{"formula": "Ca2Mg6Ge3", "sg": "P-62m", "xc": "r2SCAN", "mean atomic volume [Å3/atom]": 23.6}
{"formula": "Ge2La5Sb2", "sg": "Cmce", "xc": "r2SCAN+rVV10", "mean atomic volume [Å3/atom]": 31.1}
{"formula": "AlIr5Zr2", "sg": "Pbam", "xc": "r2SCAN", "mean atomic volume [Å3/atom]": 15.6}
{"formula": "K2NpS4", "sg": "I4/mmm", "xc": "r2SCAN+rVV10", "mean atomic volume [Å3/atom]": 29.1}
{"formula": "DyErN4Sm2", "sg": "P2/m", "xc": "r2SCAN", "mean atomic volume [Å3/atom]": 15.2}
{"formula": "PSiTe2Y4", "sg": "P2/m", "xc": "r2SCAN+rVV10", "mean atomic volume [Å3/atom]": 26.4}
{"formula": "K2PbUTe4", "sg": "P2/m", "xc": "r2SCAN+rVV10", "mean atomic volume [Å3/atom]": 36.8}
{"formula": "I8MgMn3", "sg": "R-3m", "xc": "r2SCAN+U+rVV10", "mean atomic volume [Å3/atom]": 34.1}
{"formula": "Rb3Ac2PuTe6", "sg": "C2/m", "xc": "r2SCAN+rVV10", "mean atomic volume [Å3/atom]": 41.5}
{"formula": "CoMnP2Sr", "sg": "I-4m2", "xc": "r2SCAN", "mean atomic volume [Å3/atom]": 17.7}
{"formula": "F5OPRb2", "sg": "I4mm", "xc": "r2SCAN", "mean atomic volume [Å3/atom]": 16.6}
{"formula": "CoF6LiSc", "sg": "P-31c", "xc": "r2SCAN+U", "mean atomic volume [Å3/atom]": 11.7}